Calculated properties

thermal ALD of MoSi2 on Mo/Si-terminated tetragonal MoSi2(110) from MoCl4, then SiCl4, then H2, doses: 10 Pa for 2 s then 100 Pa for 10 s then 100 Pa for 10 s, with 5 s purges; a mean-field microkinetic model on r²SCAN+rVV10//rev-vdW-DF2 (worse than guessing on published processes) (remark: this model missed its lab check; no growth of MoSi2; that may be false, as this functional puts deposition too far uphill); net growth per cycle of molybdenum at a deposition temperature of 100 °C 0.00 atoms/nm²; net growth per cycle of silicon at a deposition temperature of 100 °C 0.00 atoms/nm²; net growth per cycle of molybdenum at a deposition temperature of 200 °C 0.00 atoms/nm²; net growth per cycle of silicon at a deposition temperature of 200 °C -0.011 atoms/nm²; net growth per cycle of molybdenum at a deposition temperature of 300 °C 0.025 atoms/nm²; net growth per cycle of silicon at a deposition temperature of 300 °C 0.00 atoms/nm²
thermal ALD of Mo on Mo(111) from MoF6, then N2H4, doses: 10 Pa for 2 s then 100 Pa for 10 s, with 5 s purges; a mean-field microkinetic model on rev-vdW-DF2 (worse than guessing on published processes) (remark: this model missed its lab check; saturation is unsure, as dense layers rebuild the surface; no growth of Mo, with solid MoN favoured; that may be false, as this functional puts deposition too far uphill); net growth per cycle of molybdenum at a deposition temperature of 100 °C 0.00 atoms/nm²
thermal ALD of Mo5Si3 on Si-terminated Mo5Si3(110) from MoCl4, then SiH3CH3, doses: 10 Pa for 2 s then 100 Pa for 10 s, with 5 s purges; a mean-field microkinetic model on r²SCAN+rVV10//rev-vdW-DF2 (worse than guessing on published processes) (remark: this model missed its lab check; some by-products' volatility is assumed; saturation is unsure, as dense layers rebuild the surface; no growth of Mo5Si3, with solid C favoured; that may be false, as this functional puts deposition too far uphill; the outcome rests on a by-product's vapour pressure, which is very unsure); net growth per cycle of molybdenum at a deposition temperature of 400 °C 0.00 atoms/nm²; net growth per cycle of silicon at a deposition temperature of 400 °C 0.00 atoms/nm²